| crystal | space group | system | method | remark | result |
|---|---|---|---|---|---|
| α-cristobalite SiO₂(101) with a single-silanol density of 4.9 nm⁻² | - | band of the antisymmetric C-H stretch of CH3 bonded to Si (6 modes per cell) at the reacting site before the step O-SiMe3* + AlCl3 → O-AlCl2* + SiMe3Cl (earlier: SiMe3(NMe2) binds at O-H and loses NMe2 as HNMe2), A_cell = 1.6 nm² | r²SCAN+rVV10 | not checked against measurements | I_IR per cell (E ⊥ surface) 17 km/mol |
| polar orthorhombic (Pca21) Hf0.25Zr0.75O2 with La on 6.25% of the cation sites and compensating vacancies on 1.56% of the O sites | - | stress-free, one quasi-random Zr23Hf7La2O63 cell | DFT-HSE06 | - | average clamped static dielectric constant 25.1; clamped static relative permittivity along a (long axis) 21.8; ε_b at fixed strain (static) 26.1; static dielectric constant parallel to the polarization axis c at constant strain 27.2 |
| V_O near the interface of amorphous Al₂O₃ deposited on monolayer WSe₂ | - | distance to interface 1 = 5.8 Å, in a-Al₂O₃, Al coordination number 4 | r²SCAN+rVV10 | one site in one model; one charge is only metastable; the glass itself may hold the carrier; an unsure charge correction; a lower structure may be missing; the same calculation in HSE06 missed its lab check | ε(+2/+1) − E_VBM (monolayer WSe₂) 2.35 eV; ε(+2/0) − E_VBM (monolayer WSe₂) 1.75 eV |
| rutile (TiO₂) | - | F_O-Al_Ti, charge -1, spin 1/2, about C1 symmetry, nucleus: F with 1 Al at 1.91 Å and 2 Ti at 2.18 to 2.20 Å, part of the defect, 4.44 Å from the atom with the most spin | DD-PBE0 on HSE06 geometries | - | isotropic ¹⁹F hyperfine coupling constant -0.51 MHz; anisotropic ¹⁹F hyperfine constant b (A∥ = a + 2b) 0.34 MHz; local spin population from Voronoi analysis 0.000 electrons |
| SiCl₃ on Si-terminated Mo₃Si(110) with 11.8 O atoms per nm² preadsorbed | - | lateral cell area: 1.35 nm² | RPBE//rev-vdW-DF2 | the same calculation in rev-vdW-DF2 missed its lab check on clean surfaces; the surface itself rearranges; the layer has a lower arrangement that the search missed | ΔE_form with HCl, SiH₄ and H₂ gases as the energy reference -1.70 eV |
| MgZn7Se8 (magnesium zinc selenide) | #216 | Zn-site K, ordered alloy, Wyckoff position 4b, coordinated by 4 Se at an average distance of 2.47 Å | DD-RSH-CAM | a lower state may be missing; this method missed its lab check | donor level (0/+) above E_v 0.52 eV; donor level (0/+) below E_c 2.68 eV; acceptor level (−/0) above E_v 0.84 eV; acceptor level (−/0) below E_c 2.36 eV |
| beta-Ga₂O₃ | C2/m | Hf_Ga-Ca_Ga, charge +1, spin 1/2, on the Ga site with 6 O at a mean 2.00 Å and the Ga site with 6 O at a mean 2.00 Å, about C1 symmetry, nucleus: Hf with 6 O at 1.96 to 2.16 Å, part of the defect, 5.16 Å from the atom with the most spin | DFT-HSE06 | the isotropic part lacks core polarization | isotropic component of the ¹⁷⁷Hf hyperfine tensor -0.05 MHz; axial part (A∥ − A_iso)/2 of the ¹⁷⁷Hf hyperfine tensor 0.02 MHz |
| clean (001) face of HfO₂ in the monoclinic phase | - | surface Hf atom (bonded to 5 O, and to F and Xe of the adsorbate; 1.0 Å below the adsorbate-free surface's top heavy atom) beside reacted XeF2 (split into Xe (on Hf) and 2 × F (on Hf)), at a coverage of 0.95/nm² | r²SCAN on r²SCAN+rVV10 geometries | the surface is metastable, as it has a lower form; other products may be lower | ground-state QTAIM charge of Hf 2.62 e; Q_Bader of Hf (final state, incl. core-hole charge) 2.77 e |
| Al₂SiO₅ on (0001) GaN | - | Ga dangling bond (backed by three N) with added OH (charge 0; 0.2 Å into the amorphous Al2SiO5 from the interface at the Ga face (0001) of GaN; nearest its centre are O at 0.6 Å, H at 1.0 Å and Ga at 1.4 Å) in a stack | PBEsol on HSE06 geometries | atoms' shifts narrowly missed their lab check; one small model of the interface | defect-induced N 1s BE shift in the initial-state approximation (one atom, 2.8 Å from the defect center) 0.23 eV; defect-induced O 1s BE shift in the initial-state approximation (one atom, 2.9 Å from the defect center) -0.31 eV; defect-induced Ga 2p BE shift in the initial-state approximation (one atom, 3.0 Å from the defect center) -0.07 eV; defect-induced N 1s BE shift in the initial-state approximation (one atom, 3.0 Å from the defect center) 0.22 eV; defect-induced O 1s BE shift in the initial-state approximation (one atom, 3.1 Å from the defect center) 0.53 eV; initial-state O 1s core-level shift (CLS) in binding energy due to the defect for a single atom at 3.2 Å from its centre (lower in value of 2 inequivalent sites there) -0.15 eV |
| C | Fd-3m | Zr on C's site, charge +1, spin 1/2, about Cs symmetry, nucleus: C with 4 C at 1.51 to 1.55 Å, 2.19 Å from the atom with the most spin, mean of 2 alike | DD-PBE0 on HSE06 geometries | - | A_iso(¹³C) 5.75 MHz; ¹³C anisotropic hyperfine parameter b (A∥ = a + 2b) 2.11 MHz; local spin population from Voronoi analysis 0.013 electrons |
| near-interface Ge dangling bond (back bonds: 2 Ge, 1 O) in HfO₂ on Ge(001) | - | 0.4 Å into the Ge from interface 2, the lower (001) face of Ge against HfO2, total charge 0, reaction: among the atoms of Ge• + HF, a step that breaks Ge-O, O-Hf, O-Hf, O-Hf, Hf-O, Hf-O, Hf-O, O-Hf, O-Hf, O-Hf, O-H and Hf-F and forms Ge-F and Ge-H | r²SCAN+rVV10 | one path at one site in one model; the start was held apart, and is no minimum; may include a change elsewhere in the stack; the path dips below its start; not checked against measurements | E_IS relative to neutral DB + HF(g) -0.98 eV |
| SiI₂CH₂CHCH₂* dissociation to SiICH₂CHCH₂* + I* on the CoSi₂(110) surface exposing both Co and Si | - | - | RPBE//rev-vdW-DF2 | - | transition-state energy relative to the adsorbed reactant 0.07 eV |
| reaction Si₂H₆* → SiH₃SiH₂* + H* on Si-terminated PtSi(011) (axes b < a < c) precovered with 5.1 F per nm² | - | lateral cell area: 1.58 nm² | RPBE//rev-vdW-DF2 | it binds differently on the clean surface | E_TS(covered) − E_TS(clean), both relative to the gas phase 0.44 eV |
| gallium zinc oxide (amorphous, 1 Ga per 5 Zn) | - | Zn atom (with a share of the trapped electrons; neighbours O at 1.96, 2.05 and 2.19 Å; nearest metal Zn at 2.64 Å; 1.65 Å from the defect) at an O vacancy (charge 0; the missing O was bonded to 4 Zn; nearest metals Zn at 1.6 Å, Zn at 1.7 Å, Zn at 1.7 Å, Zn at 2.0 Å and Zn at 3.1 Å) | HSE06 ΔSCF on r²SCAN geometries | not checked against measurements; a learned potential made the glass | ΔE_B(Zn 2p) with respect to the pristine-film Zn average 0.78 eV |
| amorphous In-Ga oxide (In:Ga = 1:1) | - | O atom (bonded to 1 In and 3 Ga; 2.87 Å from the defect) at an O vacancy (charge 0; the missing O was bonded to 2 In and 2 Ga; nearest metals In at 2.0 Å, Ga at 2.0 Å, Ga at 2.4 Å, In at 2.9 Å and In at 3.4 Å) | LAK on r²SCAN geometries | such values missed their lab check; a learned potential made the glass | ¹⁷O quadrupolar coupling constant C_Q 2.21 MHz |
| In₂O₃ with an amorphous structure | - | O atom (bonded to 4 In; 3.64 Å from the defect) at an O vacancy (charge +2; the missing O was bonded to 4 In; nearest metals In at 2.1 Å, In at 2.1 Å, In at 2.6 Å, In at 3.0 Å and In at 3.5 Å) | HSE06 on r²SCAN geometries | such values missed their lab check; a learned potential made the glass | ¹⁷O quadrupolar coupling constant C_Q 5.39 MHz |
| indium zinc oxide (amorphous, 1 In per 3 Zn) | - | Zn atom (bonded to 4 O; 3.19 Å from the defect) at an O vacancy holding one H (charge -1; as H on metal; the missing O was bonded to 1 In and 3 Zn; nearest metals Zn at 1.9 Å, Zn at 2.1 Å, Zn at 2.1 Å, In at 2.2 Å and Zn at 3.1 Å) | LAK on r²SCAN geometries | such values missed their lab check; a learned potential made the glass; it may ionize in a larger cell; metals trap two of the electrons, and in HSE06 such forms are almost never as stable as charge +1 | nuclear quadrupole coupling constant C_Q of ⁶⁷Zn -20.3 MHz |
| otherwise adsorbate-free InAs(110) surface | - | reaction Al(CH3)2* → AlCH3* + CH3* (decomposition of an adsorbed fragment; the group's CH3 moves to a surface In atom that is bonded to its site, and its Al atom bonds to a surface As atom that is two bonds from its site) at two bonded surface atoms (In-CH3 and As-Al(CH3)2), lateral cell area of 1.57 nm² | r²SCAN+rVV10 | the surface rearranged as it relaxed | TS distance between the C and In atoms that become bonded 2.24 Å; TS distance between the Al and As atoms that become bonded 2.48 Å; d(Al–C) at the TS (bond cleaved) 2.77 Å; ν_i(TS), lower bound 98 cm⁻¹ |
| bare cubic TaN(100), distorted | - | O atom (bonded to C, and to Ta of the surface) of intact adsorbed EtCOOH, coverage 0.65 per nm² | r²SCAN ΔSCF on r²SCAN+rVV10 geometries | its lab check passed, but had no case like this; the thin slab distorts; the surface is metastable, as it has a lower form; the slab is probably too thin, so it may be 0.4 eV off; at best metastable, as a reacted form is lower | O 1s binding energy (referenced to the Fermi level, calibrated to one measured line) 531.83 eV |
| bilayer of GaSe-type Ga2SeTe (Te-Ga-Ga-Se from the bottom) on SnSe2 in AbC CaaC stacking | - | stacking listed bottom to top, anions in uppercase, layers strained to a common in-plane lattice constant | optB86b-vdW | not checked against measurements; rough, as the gap is nearly or fully closed; sensitive to the choice of valence shells | energy relative to AbC AbbA stacking 97.39 meV per unit cell; perpendicular distance between facing atomic planes of neighbouring layers 3.949 Å |
| In-Ga-Zn oxide (amorphous, 10:1:1 metal atomic ratio) | - | In atom (bonded to 6 O at 2.01 to 2.40 Å), quenched sample no. 7, free of defects | r²SCAN with semicore states | such values missed their lab check, which had only other elements; a learned potential made the glass | nuclear quadrupole interaction constant C_Q(¹¹⁵In) 264 MHz |
| 4H-SiC | P6₃mc | Ru_Si, 4H polytype, charge +1, spin 1/2, on the hexagonal site of Si, about C1 symmetry, nucleus: Si with 4 C at 1.87 to 1.91 Å, 3.11 Å from the atom with the most spin | PBEsol on HSE06 geometries | sensitive to the k-mesh | local spin population from Voronoi analysis 0.014 electrons |
| Ge(111) with a single hydrogen atom chemisorbed on each first-layer germanium atom | - | etch step (*Ge)GeH2Cl → *GeH + GeHCl(g) (GeHCl leaving), 1.25 nm² slab model | r²SCAN+rVV10 | the saddle covers only part of the step | difference in outward supercell dipole between the transition state and the starting surface (TS minus surface) -0.16 e Å; q_Hirshfeld(reacting H, TS) -0.07 e |
| sulfur segregated at the Cu(111)∥Mo(110) coincidence interface | - | solute coverage 1 atom per 1.11 nm², 10:8 coincidence cell, 5.3° rotation, Mo strained 0.3% and -1.7% | DFT-PBEsol | the same calculation in r2SCAN missed its lab check; an idealized interface, with no sites tried inside the Mo; the conductor would break within itself first | Rice-Wang change in work of separation per solute atom, solute on the Cu fracture surface (negative if embrittling) -1.27 eV |
| the reaction Ir(cyclo[CH2CHCHCHCHCH])(MeCp)* → Ir(MeCp)* + cyclo[CH2CHCHCHCHCH]* on Ir(100) | - | - | harmonic transition-state theory on optB88-vdW//rev-vdW-DF2 | the same calculation in rev-vdW-DF2 missed its lab check on barriers; a bond is so stretched that an adsorbate may be little more than its pieces; an adsorbate's ring lies on the surface, and has nearly left its metal; the barrier may be too low, as DFT didn't follow the whole path | decadic logarithm of the forward rate coefficient in s⁻¹ at 200 °C 8.6; decadic logarithm of the forward rate coefficient in s⁻¹ at 300 °C 9.3; decadic logarithm of the forward rate coefficient in s⁻¹ at 400 °C 9.8 |
| HfZrO₄ | P-1 | Ca_Hf, chemically ordered alloy | DFT-r2SCAN | this charge state isn't settled | nearest-neighbour Ca–O distance, charge state +1 2.22 Å; magnitude of the Ca displacement from its lattice site for defect charge +1 0.27 Å |
| amorphous-phase Hf₂Si₂O₅N₂ | - | reaction Si-N + H2 → Si-H + H-N of one molecule with one Si-N bond, at one 1.69 Å bond picked as typical, with the attacked Si bonded to 2 O and 2 N, and the leaving N to 3 Si at angles of 120° and 151° to the bond, before the molecule comes | r²SCAN+rVV10 | a learned potential made the glass | q_Bader(attacked Si) 3.16 e; partial charge (Bader) on the leaving N -2.32 e |
| Ge-O bond breaking by OH⁻(aq) in GeO modeled as a Ge(OH)-OGeOH cluster | - | 3 additional explicit H₂O, etchant at 1 mol L⁻¹, associative reaction path | ωB97M-V/C-PCM//B3LYP-D4 | this method missed its lab check | free energy of the pre-reaction complex with respect to the isolated reactants at 25 °C 11.4 kJ mol⁻¹; ΔG‡(TS1) vs. separated reactants (Ge–O formation + H transfer, 25 °C) 9.4 kJ mol⁻¹; relative free energy ΔG of the adduct IM1 at 25 °C (separated reactants taken as zero) -60.4 kJ mol⁻¹; relative Gibbs energy of TS2 (2 H transfers, 25 °C, separated reactants = 0) -2.1 kJ mol⁻¹; Gibbs energy ΔG of the 2nd intermediate (addition complex) relative to the infinitely separated reactants at 25 °C -12.9 kJ mol⁻¹; ΔG(TS3, Ge–O cleavage) vs. separated reactants at 25 °C 16.0 kJ mol⁻¹ |
| clean Au(111) single-crystal surface | - | ordered monolayer of the phosphonic acid C4H11O3P (R-PO(OH)2 → RPO3* + H2, R = butyl) | BEEF-vdW on rev-vdW-DF2 geometries | this kind of calculation missed its lab check; without the herringbone reconstruction | SAM packing density with the lowest energy per adsorbate (3.43 vs 3.92 vs 4.58) 3.92 molecules/nm² |
| a-Si:H (10% H, H₁₂Si₁₀₈ cell) | - | reaction Si-Si + H2S → Si-SH + H-Si of one molecule with one Si-Si bond, at one 2.45 Å bond picked for a low product, with the attacked Si bonded to 1 H and 3 Si, and the leaving Si to 4 Si at angles of 109°, 119° and 122° to the bond | r²SCAN+rVV10 | a learned potential made the glass; some cells of the glass have a lower form; includes a settling of the glass itself | reaction-energy zero-point correction ΔZPE (free gas and pristine glass as reference) 0.06 eV |
| MoTe₂ (2H polytype, P63/mmc) containing 5.4×10²⁰ Sb atoms per cm³ on 2.08% of its Te lattice sites | - | layered bulk crystal, periodic neutral dopants, pristine r2SCAN+rVV10 cell, no SOC | LAK on r²SCAN+rVV10 geometries | not checked against measurements; the sampled k-points may miss some valleys | penetration of the Fermi level into the valence band of the impurity-free host with as many holes in a uniform negative background 0.121 eV |
| a bilayer of MoSiGeN4 (N-Si-N-Mo-N-Ge-N from the bottom) midway between AbBcBbA BcCaCcB and AbBcBbA CaAbAaC stacking | - | sites lettered from the bottom, anions in capitals | HSE06-D3(BJ) on r²SCAN+rVV10 geometries | not checked against measurements; sensitive to the layer spacing, which this method didn't relax | energy vs. the AbBcBbA BcCaCcB stacking 15.70 meV per unit cell |